First-principles data

a-In–Ga–Zn–O with cation ratio In:Ga:Zn = 1:3:6, O atom (bonded to 2 Ga and 1 Zn; 3.46 Å from the defect) at an O vacancy holding one H (charge -1; as H on metal; the missing O was bonded to 1 Ga and 3 Zn; nearest metals Zn at 1.9 Å, Zn at 2.0 Å, Ga at 2.1 Å, Zn at 2.7 Å and Ga at 2.8 Å) by LAK on r2SCAN geometries (remark: such values missed their lab check; a learned potential made the glass; metals trap two of the electrons, and in HSE06 such forms are almost never as stable as charge +1) → ¹⁷O QCC (C_Q) 3.42 MHz
β-Si₃N₄(0001) (NH₂: 6.0 nm⁻², NH: 6.0 nm⁻²), band of the twist of NH2 bonded to Hf and Si (the lower in wavenumber of 2 such; one mode per cell) at the reacting site after the step N-HfCl(NH2)2* + NH3 → N-Hf(NH2)3* + HCl (earlier: HfCl4 binds at N-H and loses Cl as HCl, then NH3 replaces the grafted group's Cl with NH2, releasing HCl (twice)), 1.5 nm² per periodic cell by rev-vdW-DF2 (remark: not checked against measurements; the product may have lower forms) → integrated IR absorption intensity per cell, polarised along the surface normal 2.7 km/mol
amorphous HfO2 on amorphous InGa3Zn2O8, O atom (bonded to 1 Ga at 1.98 Å and 3 Hf at 2.19 to 2.35 Å; 2.2 Å from the defect's centre; 1.4 Å into the amorphous HfO2 from the interface) at an O vacancy (charge +2; 2.0 Å into the amorphous HfO2 from the interface) in a stack by r2SCAN ΔSCF on HSE06 geometries (remark: atoms' shifts narrowly missed their lab check; one small model of the interface) → change in the same atom's O 1s binding energy on introducing the defect 0.33 eV
non-crystalline Ga-Zn oxide of metal composition Ga:Zn = 1:5, H atom (of a hydroxyl; nearest O at 1.017 and 1.50 Å; its O has Zn at 2.02 Å (which has 4 O), Zn at 2.06 Å (4 O), Zn at 2.07 Å (2 O)) at interstitial H (charge -1; as a hydroxyl; nearest metals Zn at 2.5 Å, Zn at 2.5 Å, Zn at 2.6 Å, Zn at 2.6 Å and Zn at 2.9 Å) by HSE06 on r2SCAN geometries (remark: such values missed their lab check, which had only other elements; a learned potential made the glass; it may ionize in a larger cell; metals trap two of the electrons, and in HSE06 such forms are almost never as stable as charge +1; includes a lasting rearrangement of the glass) → ²H quadrupole coupling C_Q (eQV_zz/h) 0.155 MHz, EFG asymmetry parameter η 0.05